Relaxed structures from a DFT study of the reaction H2* + Cl* → HCl* + H* on Al-terminated Al3Ta(110) precovered with 8.6 Cl per nm²

They can include metastable forms and reference structures, such as a clean host or a free molecule. Learned potentials proposed many of the starting structures, and made any amorphous part.

A slab (Al66Cl12Ta18), relaxed in rev-vdW-DF2 with the first 48 atoms held:
96
Lattice="10.8783 0 0 -2.7196 12.8247 0 0 0 25" pbc="T T F"
Al 1.36 2.138 6
Al 4.079 2.138 6
Al 6.799 2.138 6
Al 9.518 2.138 6
Al -1.36 6.412 6
Al 1.36 6.412 6
Al 4.079 6.412 6
Al 6.799 6.412 6
Al -1.36 10.687 6
Al 1.36 10.687 6
Al 4.079 10.687 6
Al 6.799 10.687 6
Al 0 0 7.36
Ta 2.72 0 7.36
Al 5.439 0 7.36
Ta 8.159 0 7.36
Ta 0 4.275 7.36
Al 2.72 4.275 7.36
Ta 5.439 4.275 7.36
Al 8.159 4.275 7.36
Al 0 8.55 7.36
Ta 2.72 8.55 7.36
Al 5.439 8.55 7.36
Ta 8.159 8.55 7.36
Al 1.36 2.138 8.72
Al 4.079 2.138 8.72
Al 6.799 2.138 8.72
Al 9.518 2.138 8.72
Al -1.36 6.412 8.72
Al 1.36 6.412 8.72
Al 4.079 6.412 8.72
Al 6.799 6.412 8.72
Al -1.36 10.687 8.72
Al 1.36 10.687 8.72
Al 4.079 10.687 8.72
Al 6.799 10.687 8.72
Ta 0 0 10.079
Al 2.72 0 10.079
Ta 5.439 0 10.079
Al 8.159 0 10.079
Al 0 4.275 10.079
Ta 2.72 4.275 10.079
Al 5.439 4.275 10.079
Ta 8.159 4.275 10.079
Ta 0 8.55 10.079
Al 2.72 8.55 10.079
Ta 5.439 8.55 10.079
Al 8.159 8.55 10.079
Al 6.787 2.148 11.377
Al 4.08 2.154 11.42
Al -1.349 6.439 11.434
Al 1.354 6.413 11.386
Al 4.08 6.382 11.426
Al 6.803 6.407 11.405
Al -1.349 10.675 11.415
Al 6.787 10.672 11.419
Al 1.37 2.199 11.595
Al 9.514 2.185 11.576
Al 1.37 10.633 11.574
Al 4.068 10.63 11.581
Ta -0.005 4.393 12.712
Ta 2.715 8.418 12.699
Ta 8.156 8.542 12.741
Al 5.442 0.021 12.849
Ta 5.457 4.307 12.794
Ta 0.003 12.813 12.831
Ta 5.441 12.801 12.849
Al 2.702 4.36 12.943
Al 8.195 4.359 12.885
Al 0.007 8.525 12.895
Al 5.424 8.526 12.936
Al 8.153 12.807 12.862
Al 7.087 2.172 13.938
Al 3.847 2.182 14.07
Al 1.354 6.435 14.106
Al 6.8 6.462 14.116
Al -1.365 10.585 14.097
Al 6.808 10.586 14.102
Al 4.08 6.47 14.231
Al 9.503 6.429 14.291
Cl -0.069 2.92 14.891
Cl 2.707 9.796 14.895
Al 1.119 11.636 14.92
Al 4.3 11.62 14.937
Al 1.528 1.063 14.955
Al 9.276 0.99 15.09
Cl 5.596 3.214 15.336
Cl 7.828 5.95 16.087
Cl 0.218 6.783 16.086
Cl -0.286 10.396 16.254
Cl 5.723 10.392 16.271
Cl 2.791 2.288 16.354
Cl 4.026 6.336 16.407
Cl 0.111 0.097 16.483
Cl 2.691 12.462 16.476
Cl 8.195 1.837 16.785
